Computed values

Q: What does DFT-r2SCAN give for Rh migration by the interstitial mechanism in Ti2N (P42/mnm)?
A: The local magnetic moment on Rh in the most stable configuration is 0 μ_B, the relaxation volume in the lowest-energy state is 14.3 Å^3, the minimum Rh-Ti distance in the ground state is 2.27 Å and the minimum Rh-N distance in the ground state is 2.64 Å.